Cu1 Hf1 Sc4 [P4/mmm] by LDA → density of states within about 0.2 eV of the Fermi level 1.336 states/eV per atom